Simulation summary

Ti8C3N2 (No. 12), neutral V_C (site 1 of 2), periodic cell with 26 atoms; GGA-PBEsol; DOS near EF (about ±0.4 eV): 0.596 states/eV per atom
Sc-V-Au compound ScVAu4 (No. 123), neutral Vac_Sc, periodic cell with 24 atoms; r²SCAN; DOS near EF (about ±0.4 eV): 0.481 states/eV per atom; spin polarisation of the electronic states near the Fermi level: 18.08 %; net spin magnetization integrated over the cell: 8.793 Bohr magnetons; largest atomic spin magnetic moment: 2.224 Bohr magnetons
Fe4AlSi3 (iron aluminum silicide) (No. 123), Sn_Al, site fraction 1/4; MS-B86bl; DOS near EF (about ±0.4 eV): 0.216 states/eV per atom
SrMgCu2 (P63/mmc); r²SCAN; DOS near EF (about ±0.4 eV): 0.443 states/eV per atom
InZn2SiAs4 (No. 42); GGA-PBEsol; DOS near EF (about ±0.4 eV): 0.381 states/eV per atom
W2Ir9Pt (P4/mmm); GGA-PBEsol; DOS near EF (about ±0.4 eV): 0.664 states/eV per atom
Sr6ZnBi2 (P31m), neutral Sr vacancy (4-fold site), 27-atom cell; MVS (remark: doubtful: the average over energy may be far from the value at the Fermi level itself, and can even change the other way); DOS near EF (about ±0.4 eV): 0.273 states/eV per atom
YbPtGe (Pnma); SCAN+rVV10; DOS near EF (about ±0.4 eV): 0.455 states/eV per atom
Ge7Si2C3 (Cm), neutral Si-on-Ge antisite (site 4 of 7), 36-atom cell; GFN1-xTB (tight binding); DOS near EF (about ±0.4 eV): 0.068 states/eV per atom
Nb-Pt-Zn compound NbPt12Zn3 (No. 123), neutral Pt_Zn (site 2 of 2), periodic cell with 32 atoms; r²SCAN; DOS near EF (about ±0.4 eV): 0.729 states/eV per atom
Ba-Ca-Mg compound Ba5CaMg4 (No. 123), In_Mg (site 2 of 2), site fraction 1/16; GGA-PBEsol; DOS near EF (about ±0.4 eV): 1.065 states/eV per atom
Fe-Pt-Ni compound FePt3Ni8 (No. 10), neutral Fe_Pt (next to 2 Fe and 10 Ni), periodic cell with 24 atoms; r²SCAN+rVV10; DOS near EF (about ±0.4 eV): 0.933 states/eV per atom; spin polarisation of the electronic states near the Fermi level: -65.63 %; net spin magnetization integrated over the cell: 23.94 Bohr magnetons; largest atomic spin magnetic moment: 3.256 Bohr magnetons